Simulation summary

Within MACE-MPA-0 (machine-learned potential), TiHfPbSrO6 in I-4, tetragonal (remark: doubtful: the cell and its end members may not have kept one structure) is found to have an enthalpy of mixing ΔH_mix from the I4/m end members Sr2HfTiO6 and Pb2HfTiO6 of -6.777 meV per atom.